Simulation summary

## monoclinic Cu₄Zn₂SnGeSe₈ (C2), at 1.5 GPa
TPSSh results
calculated Eg: 0.8 eV